* amorphous Ge23In11Se66: r2SCAN+rVV10 (remark: a learned potential made the glass) density (d) 4.454 g/cm³, tensile modulus 18.2 GPa, average coordination number Z 2.84, mean bond distance 2.467 Å, energy of formation -0.288 eV/atom
* Si–O–N glass (37.9 at.% Si, 34.8 at.% O and 27.3 at.% N): r2SCAN+rVV10 (remark: a learned potential made the glass) density (d) 2.719 g/cm³, tensile modulus 157 GPa, average cation coordination number 4.00, mean bond distance 1.687 Å, energy of formation -2.01 eV/atom
* amorphous Zr78Nb17Al5 oxide: r2SCAN+rVV10 (remark: a learned potential made the glass) density (d) 5.246 g/cm³, tensile modulus 134 GPa, average cation coordination number 6.30, mean bond distance 2.096 Å, energy of formation -3.48 eV/atom
* amorphous Fe72Co15B13: r2SCAN meta-GGA (remark: a learned potential made the glass) density (d) 7.624 g/cm³, average coordination number Z 12.4, mean bond distance 2.508 Å, energy of formation 0.0481 eV/atom
* Si–B–O–N glass (35.1 at.% Si, 2.2 at.% B, 40.7 at.% O and 21.9 at.% N): r2SCAN+rVV10 (remark: a learned potential made the glass) density (d) 2.476 g/cm³, tensile modulus 116 GPa, average cation coordination number 3.92, mean bond distance 1.664 Å, energy of formation -2.15 eV/atom
* NiTaB glass (atomic ratio Ni:Ta:B = 50:15:35): r2SCAN meta-GGA (remark: a learned potential made the glass) density (d) 10.06 g/cm³, mean bond distance 2.392 Å, energy of formation -0.229 eV/atom
* La<sub>12.1</sub>Hf<sub>11.8</sub>Nb<sub>9.8</sub>O<sub>66.3</sub> glass: r2SCAN+rVV10 (remark: a learned potential made the glass) density (d) 6.738 g/cm³, tensile modulus 98.9 GPa, average cation coordination number 6.54, mean bond distance 2.235 Å, energy of formation -3.50 eV/atom
* Zn<sub>18.8</sub>Ge<sub>10.9</sub>W<sub>6</sub>Hf<sub>1.9</sub>O<sub>62.4</sub> glass: r2SCAN+rVV10 (remark: a learned potential made the glass) density (d) 5.685 g/cm³, tensile modulus 74.7 GPa, average cation coordination number 4.56, mean bond distance 1.914 Å, energy of formation -1.93 eV/atom
* GeSbTeSe glass (atomic ratio Ge:Sb:Te:Se = 20:5:27:48): r2SCAN+rVV10 (remark: a learned potential made the glass) density (d) 4.726 g/cm³, tensile modulus 16.5 GPa, average coordination number Z 2.48, mean bond distance 2.508 Å, energy of formation -0.106 eV/atom
* Si<sub>21.9</sub>Na<sub>12.1</sub>Al<sub>6.5</sub>O<sub>59.5</sub> glass: r2SCAN+rVV10 (remark: a learned potential made the glass) density (d) 2.404 g/cm³, tensile modulus 58.8 GPa, average cation coordination number 4.39, mean bond distance 1.944 Å, energy of formation -2.89 eV/atom
* melt-quenched amorphous Ga0.59Zn0.28In0.13O1.36: r2SCAN+rVV10 (remark: a learned potential made the glass) density (d) 5.550 g/cm³, tensile modulus 105 GPa, average cation coordination number 4.59, mean bond distance 1.952 Å, energy of formation -1.87 eV/atom
* SnGeTe glass (atomic ratio Sn:Ge:Te = 12:50:38): r2SCAN+rVV10 (remark: a learned potential made the glass) density (d) 5.624 g/cm³, tensile modulus 38.6 GPa, average coordination number Z 3.28, mean bond distance 2.683 Å, energy of formation 0.0467 eV/atom
* GeSbSeS glass (atomic ratio Ge:Sb:Se:S = 20:26:5:49): r2SCAN+rVV10 (remark: a learned potential made the glass) density (d) 3.955 g/cm³, tensile modulus 22.0 GPa, average coordination number Z 2.69, mean bond distance 2.441 Å, energy of formation -0.185 eV/atom
* GeTeS glass (atomic ratio Ge:Te:S = 5:45:50): r2SCAN+rVV10 (remark: a learned potential made the glass) density (d) 4.184 g/cm³, tensile modulus 17.2 GPa, average coordination number Z 2.21, mean bond distance 2.465 Å, energy of formation 0.0731 eV/atom
* SbTeSe glass (atomic ratio Sb:Te:Se = 15:49:36): r2SCAN+rVV10 (remark: a learned potential made the glass) density (d) 5.441 g/cm³, tensile modulus 19.2 GPa, average coordination number Z 2.37, mean bond distance 2.715 Å, energy of formation 0.0154 eV/atom
* amorphous Hf48Nb22La20Ba10 oxide: r2SCAN+rVV10 (remark: a learned potential made the glass) density (d) 7.108 g/cm³, tensile modulus 102 GPa, average cation coordination number 6.40, mean bond distance 2.247 Å, energy of formation -3.52 eV/atom
* amorphous Si64Mg36 oxide: r2SCAN+rVV10 (remark: a learned potential made the glass) density (d) 2.579 g/cm³, tensile modulus 82.2 GPa, average cation coordination number 4.24, mean bond distance 1.784 Å, energy of formation -2.97 eV/atom
* AgGeS glass (atomic ratio Ag:Ge:S = 18:20:62): r2SCAN+rVV10 (remark: a learned potential made the glass) density (d) 3.861 g/cm³, tensile modulus 26.8 GPa, average coordination number Z 3.19, mean bond distance 2.384 Å, energy of formation -0.171 eV/atom
* WNbB glass (atomic ratio W:Nb:B = 50:12:38): r2SCAN meta-GGA (remark: a learned potential made the glass) density (d) 14.10 g/cm³, average coordination number Z 11.4, mean bond distance 2.614 Å, energy of formation -0.0351 eV/atom
* amorphous Zn50Ge22W20Si8 oxide: r2SCAN+rVV10 (remark: a learned potential made the glass) density (d) 5.258 g/cm³, tensile modulus 62.9 GPa, average cation coordination number 4.41, mean bond distance 1.877 Å, energy of formation -1.95 eV/atom
* GeSiSbS glass (atomic ratio Ge:Si:Sb:S = 32:14:14:40): a learned potential mass per unit volume 3.354 g/cm³, atomic density 35.41 atoms/nm³, MCN 3.095
* amorphous Zn50W20Si19Ge11 oxide: r2SCAN+rVV10 (remark: a learned potential made the glass) density (d) 5.079 g/cm³, tensile modulus 66.3 GPa, average cation coordination number 4.40, mean bond distance 1.864 Å, energy of formation -2.10 eV/atom
* Al<sub>23.3</sub>La<sub>10.3</sub>Nb<sub>4.6</sub>O<sub>61.8</sub> glass: r2SCAN+rVV10 (remark: a learned potential made the glass) density (d) 4.518 g/cm³, tensile modulus 109 GPa, average cation coordination number 5.43, mean bond distance 2.098 Å, energy of formation -3.34 eV/atom
* Si<sub>24.6</sub>Al<sub>10.5</sub>O<sub>64.9</sub> glass: r2SCAN+rVV10 (remark: a learned potential made the glass) density (d) 2.410 g/cm³, tensile modulus 78.0 GPa, average cation coordination number 4.02, mean bond distance 1.657 Å, energy of formation -3.00 eV/atom